Relaxed structures from a DFT study of interstitial Ta at the 90° Shockley partial in Si (Fd-3m)

They can include metastable forms and reference structures, such as a clean host or a free molecule. Learned potentials proposed many of the starting structures, and made any amorphous part.

The defect in the dipole's cell (Si576Ta, charge -1), relaxed in r2SCAN:
577
Lattice="18.8433 -18.9121 -0.0004 21.0148 18.9121 -0.0003 0 0 15.3992" pbc="T T T"
Si 16.457 -12.987 0.04
Si 23.082 -12.997 0.046
Si 18.671 -12.205 0.038
Si 25.255 -12.163 0.04
Si 11.942 -9.826 0.028
Si 18.634 -9.845 -0.001
Si 7.472 -6.655 0.049
Si 9.702 -5.785 0.046
Si 31.704 -2.778 0.036
Si 30.809 3.447 0.033
Si 30.761 5.838 0.034
Si 32.978 6.697 0.04
Si 26.256 9.056 0.008
Si 28.494 9.858 0.031
Si 15.15 12.183 0.019
Si 21.746 12.209 0.031
Si 17.328 13.007 0.027
Si 23.963 12.995 0.043
Si 21.006 -16.155 0.094
Si 16.557 -15.348 0.076
Si 9.693 -3.37 0.067
Si 5.061 -2.751 0.103
Si 26.095 -0.424 0.057
Si 31.358 -0.417 0.112
Si 35.361 2.766 0.083
Si 8.648 2.894 0.129
Si 4.34 3.564 0.099
Si 17.228 15.361 0.068
Si 23.863 15.355 0.082
Si 19.407 16.163 0.08
Si 37.933 -0.391 0.164
Si 2.478 0.399 0.179
Si 35.672 0.405 0.198
Si 4.735 -0.395 0.253
Si 9.092 0.616 0.532
Si 11.362 0.628 1.428
Si 28.042 -0.678 1.486
Si 15.749 -0.395 1.699
Si 24.632 0.383 1.742
Si 26.345 -3.668 1.834
Si 13.147 -3.471 1.828
Si 19.892 -3.546 1.845
Si 28.53 -2.929 1.828
Si 15.447 -2.74 1.828
Si 22.123 -2.743 1.839
Si 22.388 -0.391 1.802
Si 18.013 0.394 1.768
Si 18.289 2.744 1.826
Si 24.984 2.723 1.844
Si 11.778 2.91 1.787
Si 20.526 3.546 1.842
Si 27.29 3.461 1.826
Si 13.993 3.597 1.808
Si 14.052 5.937 1.845
Si 21.93 -9.864 1.924
Si 15.293 -9.836 1.928
Si 28.514 -9.799 1.871
Si 17.523 -9.056 1.92
Si 24.122 -9.067 1.918
Si 30.72 -6.786 1.86
Si 17.553 -6.693 1.882
Si 24.122 -6.734 1.885
Si 26.319 -5.984 1.87
Si 13.082 -5.851 1.881
Si 19.784 -5.905 1.878
Si 32.88 -5.931 1.926
Si 27.348 5.846 1.89
Si 20.632 5.906 1.875
Si 29.603 6.63 1.948
Si 16.258 6.707 1.867
Si 22.865 6.7 1.888
Si 9.684 6.797 1.865
Si 16.274 9.053 1.9
Si 22.895 9.062 1.921
Si 11.897 9.81 1.867
Si 25.127 9.847 1.934
Si 18.472 9.856 1.913
Si 18.43 12.211 1.946
Si 17.692 -16.145 2.008
Si 19.889 -15.356 2.011
Si 13.095 -13.007 1.972
Si 19.781 -13.003 1.968
Si 15.32 -12.206 1.961
Si 21.976 -12.213 1.965
Si 10.813 -9.021 1.955
Si 10.824 -6.617 1.96
Si 6.313 -5.888 1.979
Si 32.799 -3.582 1.955
Si 6.24 -3.516 2.015
Si 34.951 -2.748 1.989
Si 8.462 -2.65 2.028
Si 31.961 2.691 1.998
Si 5.439 2.765 2.034
Si 34.186 3.534 2.001
Si 7.568 3.656 2.042
Si 7.507 5.987 1.972
Si 29.609 9.033 1.955
Si 25.101 12.216 1.965
Si 20.63 13.002 1.96
Si 20.523 15.358 1.998
Si 22.723 16.148 2.013
Si 1.405 -0.404 2.094
Si 34.509 -0.41 2.1
Si 39.012 0.407 2.078
Si 32.172 0.324 2.193
Si 5.804 0.418 2.203
Si 8.085 -0.312 2.391
Si 12.38 -0.303 3.424
Si 27.792 0.342 3.567
Si 14.675 0.405 3.602
Si 29.612 -3.742 3.742
Si 12.023 -2.644 3.745
Si 19.072 -0.399 3.711
Si 25.558 -0.391 3.729
Si 21.319 0.407 3.729
Si 15 2.749 3.725
Si 10.775 3.758 3.738
Si 25.218 -9.835 3.846
Si 20.843 -9.059 3.845
Si 27.416 -9.061 3.804
Si 14.164 -9.048 3.848
Si 14.192 -6.667 3.811
Si 20.866 -6.701 3.811
Si 27.406 -6.745 3.792
Si 29.62 -6.049 3.77
Si 16.446 -5.903 3.802
Si 23.075 -5.903 3.806
Si 16.547 -3.539 3.761
Si 23.166 -3.547 3.777
Si 18.807 -2.753 3.766
Si 25.375 -2.756 3.753
Si 28.355 2.656 3.772
Si 21.614 2.757 3.765
Si 17.223 3.538 3.753
Si 23.881 3.542 3.765
Si 17.324 5.896 3.788
Si 23.973 5.905 3.807
Si 10.779 6.063 3.777
Si 12.998 6.742 3.775
Si 19.54 6.697 3.803
Si 26.229 6.672 3.814
Si 12.995 9.063 3.792
Si 19.567 9.057 3.834
Si 21.783 9.85 3.849
Si 15.185 9.856 3.819
Si 15.142 12.198 3.846
Si 21.007 -16.157 3.942
Si 16.553 -15.351 3.926
Si 16.454 -12.991 3.89
Si 23.081 -12.999 3.896
Si 18.668 -12.207 3.887
Si 25.254 -12.167 3.892
Si 11.925 -9.849 3.879
Si 18.631 -9.848 3.851
Si 7.471 -6.657 3.899
Si 9.701 -5.786 3.896
Si 9.693 -3.371 3.917
Si 31.739 -2.865 3.922
Si 35.355 2.762 3.93
Si 30.708 3.376 3.894
Si 4.34 3.562 3.948
Si 30.709 5.793 3.888
Si 32.942 6.663 3.891
Si 26.252 9.053 3.853
Si 28.491 9.857 3.879
Si 21.746 12.21 3.881
Si 17.324 13.009 3.87
Si 23.963 12.995 3.894
Si 17.216 15.363 3.908
Si 23.864 15.355 3.931
Si 19.398 16.162 3.921
Si 5.061 -2.752 3.952
Si 37.903 -0.394 3.983
Si 2.478 0.398 4.026
Si 35.626 0.397 4.005
Si 8.65 2.894 3.979
Si 4.736 -0.396 4.102
Si 31.24 -0.589 4.246
Si 9.096 0.616 4.382
Si 29.007 -0.627 5.257
Si 11.365 0.628 5.279
Si 28.617 -2.906 5.648
Si 15.745 -0.395 5.558
Si 18.007 0.395 5.634
Si 11.777 2.91 5.638
Si 28.515 -9.804 5.724
Si 30.718 -6.78 5.705
Si 17.549 -6.695 5.734
Si 24.15 -6.703 5.731
Si 13.08 -5.853 5.731
Si 19.779 -5.906 5.732
Si 26.354 -5.93 5.71
Si 26.403 -3.593 5.678
Si 13.146 -3.472 5.679
Si 19.883 -3.547 5.701
Si 15.446 -2.74 5.68
Si 22.113 -2.744 5.702
Si 22.347 -0.39 5.676
Si 24.575 0.413 5.671
Si 18.29 2.745 5.678
Si 24.954 2.752 5.705
Si 20.529 3.546 5.696
Si 27.257 3.492 5.706
Si 13.992 3.594 5.658
Si 14.053 5.933 5.694
Si 20.633 5.906 5.726
Si 27.329 5.868 5.746
Si 16.257 6.71 5.713
Si 22.868 6.694 5.738
Si 9.686 6.793 5.716
Si 16.272 9.057 5.74
Si 11.895 9.814 5.715
Si 13.089 -13.015 5.819
Si 19.785 -12.998 5.817
Si 15.316 -12.209 5.809
Si 21.982 -12.204 5.814
Si 21.941 -9.851 5.774
Si 15.289 -9.839 5.777
Si 17.52 -9.057 5.77
Si 10.809 -9.024 5.805
Si 24.136 -9.045 5.766
Si 10.822 -6.62 5.809
Si 32.898 -5.971 5.786
Si 6.313 -5.889 5.828
Si 32.833 -3.64 5.833
Si 34.967 -2.756 5.845
Si 31.95 2.667 5.841
Si 34.175 3.526 5.842
Si 7.508 5.986 5.822
Si 29.59 6.63 5.804
Si 29.605 9.034 5.806
Si 22.896 9.058 5.77
Si 25.128 9.84 5.784
Si 18.472 9.856 5.76
Si 18.429 12.211 5.791
Si 25.101 12.212 5.815
Si 20.628 13.005 5.806
Si 20.52 15.361 5.841
Si 17.695 -16.144 5.853
Si 19.892 -15.354 5.858
Si 6.24 -3.517 5.864
Si 8.462 -2.651 5.877
Si 1.393 -0.404 5.933
Si 38.991 0.404 5.907
Si 5.441 2.764 5.883
Si 7.569 3.655 5.891
Si 22.721 16.148 5.859
Si 34.597 -0.407 5.971
Si 5.809 0.418 6.049
Si 32.315 0.319 6.094
Si 8.087 -0.313 6.238
Si 12.379 -0.303 7.279
Si 28.04 0.317 7.265
Si 25.749 -0.396 7.504
Si 14.675 0.406 7.46
Si 27.417 -9.049 7.65
Si 27.412 -6.728 7.639
Si 29.629 -6.045 7.624
Si 29.627 -3.737 7.596
Si 16.545 -3.539 7.614
Si 23.195 -3.535 7.623
Si 18.805 -2.752 7.623
Si 25.415 -2.74 7.604
Si 12.022 -2.645 7.595
Si 19.073 -0.4 7.578
Si 21.323 0.406 7.613
Si 28.399 2.652 7.607
Si 14.999 2.751 7.577
Si 21.608 2.758 7.627
Si 17.221 3.542 7.604
Si 23.872 3.545 7.64
Si 10.774 3.755 7.589
Si 17.322 5.901 7.637
Si 10.779 6.06 7.629
Si 12.998 6.738 7.622
Si 12.998 9.058 7.637
Si 16.457 -12.988 7.737
Si 23.084 -12.996 7.744
Si 18.672 -12.203 7.735
Si 25.256 -12.163 7.74
Si 11.927 -9.847 7.728
Si 18.636 -9.843 7.699
Si 25.222 -9.829 7.694
Si 20.85 -9.052 7.694
Si 14.165 -9.046 7.698
Si 7.469 -6.656 7.749
Si 14.192 -6.666 7.661
Si 20.878 -6.693 7.659
Si 16.446 -5.902 7.654
Si 23.092 -5.891 7.654
Si 9.7 -5.787 7.746
Si 30.73 3.382 7.745
Si 30.719 5.798 7.735
Si 23.969 5.908 7.668
Si 19.539 6.697 7.654
Si 26.227 6.668 7.683
Si 32.949 6.667 7.74
Si 19.566 9.057 7.683
Si 26.252 9.05 7.71
Si 15.193 9.837 7.673
Si 21.782 9.849 7.696
Si 28.49 9.857 7.731
Si 15.159 12.171 7.704
Si 21.745 12.21 7.727
Si 17.332 13.003 7.721
Si 23.962 12.993 7.743
Si 21.01 -16.155 7.789
Si 16.558 -15.348 7.769
Si 9.691 -3.371 7.767
Si 31.765 -2.889 7.776
Si 5.06 -2.752 7.799
Si 37.938 -0.392 7.844
Si 35.362 2.762 7.772
Si 8.648 2.893 7.829
Si 4.342 3.564 7.796
Si 17.233 15.356 7.76
Si 23.863 15.353 7.778
Si 19.41 16.161 7.773
Si 4.737 -0.396 7.943
Si 2.482 0.4 7.861
Si 35.679 0.403 7.876
Si 31.342 -0.599 8.097
Si 9.09 0.615 8.233
Si 29.109 -0.6 9.091
Si 11.358 0.628 9.13
Si 15.752 -0.395 9.416
Si 30.732 -6.796 9.548
Si 26.427 -3.568 9.54
Si 13.145 -3.471 9.53
Si 19.902 -3.541 9.547
Si 28.643 -2.871 9.505
Si 15.446 -2.74 9.532
Si 22.14 -2.739 9.549
Si 22.462 -0.392 9.51
Si 18.017 0.395 9.498
Si 24.741 0.398 9.486
Si 18.286 2.747 9.53
Si 11.778 2.909 9.489
Si 13.992 3.599 9.51
Si 14.051 5.939 9.547
Si 15.295 -9.834 9.626
Si 21.947 -9.846 9.622
Si 28.515 -9.799 9.571
Si 17.526 -9.053 9.619
Si 24.142 -9.039 9.615
Si 17.558 -6.69 9.582
Si 24.161 -6.695 9.581
Si 32.911 -5.987 9.636
Si 13.08 -5.851 9.581
Si 19.79 -5.901 9.58
Si 26.364 -5.912 9.561
Si 24.993 2.745 9.552
Si 20.523 3.545 9.553
Si 27.294 3.451 9.566
Si 27.349 5.837 9.599
Si 20.629 5.906 9.579
Si 16.257 6.708 9.567
Si 22.862 6.701 9.592
Si 9.684 6.797 9.564
Si 16.274 9.054 9.599
Si 22.892 9.063 9.62
Si 11.901 9.803 9.56
Si 25.127 9.84 9.637
Si 18.473 9.853 9.611
Si 18.433 12.207 9.643
Si 17.703 -16.139 9.699
Si 19.898 -15.349 9.705
Si 13.098 -13.01 9.666
Si 19.79 -12.993 9.665
Si 15.323 -12.205 9.656
Si 21.986 -12.2 9.662
Si 10.811 -9.023 9.654
Si 10.822 -6.618 9.659
Si 6.311 -5.888 9.678
Si 32.859 -3.658 9.68
Si 6.237 -3.516 9.714
Si 34.985 -2.759 9.695
Si 8.459 -2.65 9.727
Si 31.974 2.668 9.691
Si 5.437 2.765 9.733
Si 34.193 3.531 9.686
Si 7.566 3.656 9.741
Si 7.507 5.988 9.671
Si 29.601 6.628 9.654
Si 29.607 9.033 9.654
Si 25.1 12.213 9.666
Si 20.632 13 9.657
Si 20.527 15.355 9.693
Si 22.726 16.148 9.709
Si 1.423 -0.402 9.778
Si 34.635 -0.406 9.829
Si 39.04 0.414 9.75
Si 5.798 0.417 9.899
Si 32.357 0.325 9.952
Si 8.08 -0.313 10.089
Si 12.373 -0.303 11.126
Si 28.123 0.253 11.136
Si 14.665 0.408 11.305
Si 29.658 -3.761 11.426
Si 12.02 -2.645 11.445
Si 19.128 -0.401 11.423
Si 25.831 -0.435 11.389
Si 21.41 0.401 11.449
Si 14.999 2.752 11.427
Si 10.773 3.758 11.438
Si 18.638 -9.842 11.548
Si 25.223 -9.827 11.544
Si 20.851 -9.053 11.543
Si 14.173 -9.038 11.547
Si 27.418 -9.045 11.498
Si 14.199 -6.659 11.509
Si 20.88 -6.697 11.508
Si 27.418 -6.724 11.486
Si 29.643 -6.061 11.462
Si 16.453 -5.897 11.502
Si 23.092 -5.899 11.504
Si 16.555 -3.534 11.461
Si 23.197 -3.548 11.474
Si 18.819 -2.75 11.468
Si 25.411 -2.75 11.475
Si 28.484 2.67 11.469
Si 21.633 2.759 11.469
Si 17.222 3.543 11.457
Si 23.888 3.541 11.473
Si 17.322 5.901 11.49
Si 23.973 5.904 11.508
Si 10.778 6.063 11.477
Si 12.995 6.747 11.477
Si 19.538 6.7 11.505
Si 26.229 6.654 11.521
Si 12.993 9.069 11.496
Si 19.566 9.059 11.535
Si 15.191 9.843 11.53
Si 21.782 9.85 11.55
Si 21.006 -16.154 11.642
Si 16.572 -15.34 11.618
Si 16.465 -12.982 11.586
Si 23.083 -12.995 11.595
Si 18.677 -12.2 11.584
Si 25.255 -12.161 11.59
Si 11.936 -9.836 11.576
Si 7.469 -6.656 11.598
Si 9.7 -5.786 11.595
Si 9.69 -3.371 11.617
Si 31.794 -2.902 11.614
Si 35.381 2.772 11.618
Si 30.773 3.408 11.597
Si 4.34 3.564 11.647
Si 30.74 5.812 11.581
Si 32.964 6.683 11.587
Si 26.257 9.043 11.557
Si 28.492 9.857 11.579
Si 15.156 12.178 11.568
Si 21.745 12.21 11.582
Si 17.335 12.998 11.573
Si 23.962 12.995 11.594
Si 17.237 15.348 11.613
Si 23.863 15.356 11.631
Si 19.415 16.159 11.623
Si 5.06 -2.751 11.652
Si 37.991 -0.389 11.676
Si 2.474 0.4 11.725
Si 35.764 0.42 11.692
Si 8.648 2.895 11.678
Si 4.732 -0.395 11.802
Si 31.39 -0.611 11.923
Si 9.088 0.616 12.082
Si 29.192 -0.763 12.903
Si 11.357 0.628 12.979
Si 15.751 -0.394 13.249
Si 28.641 -2.964 13.334
Si 18.016 0.396 13.319
Si 24.702 0.438 13.345
Si 11.776 2.91 13.338
Si 28.515 -9.796 13.42
Si 30.719 -6.767 13.42
Si 17.556 -6.692 13.431
Si 24.158 -6.702 13.433
Si 19.786 -5.909 13.428
Si 26.361 -5.924 13.413
Si 13.083 -5.85 13.43
Si 19.893 -3.553 13.396
Si 26.412 -3.589 13.4
Si 13.147 -3.47 13.377
Si 22.131 -2.774 13.401
Si 15.448 -2.739 13.377
Si 22.471 -0.434 13.389
Ta 27.153 1.024 13.418
Si 18.297 2.746 13.375
Si 24.952 2.751 13.402
Si 20.538 3.547 13.394
Si 27.389 3.517 13.429
Si 13.99 3.598 13.358
Si 14.051 5.937 13.396
Si 20.634 5.907 13.425
Si 16.256 6.709 13.419
Si 22.869 6.693 13.439
Si 9.685 6.799 13.414
Si 11.895 9.825 13.421
Si 13.113 -12.99 13.515
Si 19.786 -12.996 13.517
Si 15.334 -12.194 13.506
Si 21.983 -12.203 13.514
Si 15.299 -9.828 13.476
Si 21.943 -9.85 13.473
Si 17.527 -9.052 13.468
Si 10.816 -9.019 13.503
Si 24.139 -9.044 13.465
Si 10.824 -6.616 13.508
Si 32.902 -5.965 13.499
Si 6.313 -5.888 13.528
Si 34.981 -2.765 13.54
Si 32.018 2.701 13.522
Si 34.221 3.557 13.536
Si 27.355 5.874 13.458
Si 7.507 5.989 13.521
Si 29.621 6.635 13.503
Si 29.611 9.038 13.504
Si 16.273 9.055 13.452
Si 22.896 9.057 13.47
Si 25.129 9.84 13.483
Si 18.471 9.856 13.464
Si 18.431 12.21 13.499
Si 25.101 12.212 13.514
Si 20.63 13.004 13.511
Si 20.525 15.36 13.548
Si 17.695 -16.142 13.556
Si 19.892 -15.352 13.559
Si 32.834 -3.631 13.556
Si 6.239 -3.516 13.565
Si 8.46 -2.65 13.578
Si 1.404 -0.401 13.646
Si 34.743 -0.402 13.62
Si 39.01 0.408 13.629
Si 5.438 2.765 13.583
Si 7.567 3.657 13.591
Si 22.723 16.15 13.563
Si 32.536 0.378 13.676
Si 5.802 0.418 13.752
Si 8.082 -0.313 13.94
Si 12.378 -0.303 14.973
Si 29.101 0.319 15.094
Si 14.673 0.407 15.148
Si 19.091 -0.402 15.247
Si 27.418 -9.048 15.349
Si 27.411 -6.728 15.341
Si 29.625 -6.024 15.343
Si 29.602 -3.712 15.325
Si 16.551 -3.536 15.309
Si 23.205 -3.545 15.326
Si 18.811 -2.753 15.313
Si 25.408 -2.714 15.313
Si 12.023 -2.644 15.294
Si 21.349 0.409 15.276
Si 15.002 2.751 15.274
Si 21.628 2.762 15.318
Si 17.225 3.541 15.301
Si 23.887 3.542 15.337
Si 10.774 3.758 15.288
Si 17.324 5.899 15.338
Si 10.778 6.063 15.327
Si 12.996 6.743 15.325
Si 12.994 9.064 15.342
Si 25.221 -9.83 15.395
Si 20.847 -9.056 15.393
Si 14.177 -9.033 15.397
Si 14.2 -6.657 15.36
Si 20.876 -6.699 15.357
Si 16.452 -5.897 15.351
Si 23.088 -5.898 15.353
Si 28.545 2.678 15.357
Si 23.973 5.905 15.364
Si 19.54 6.698 15.352
Si 26.225 6.674 15.384
Si 19.567 9.058 15.384
Si 15.189 9.846 15.381
Si 21.783 9.849 15.397
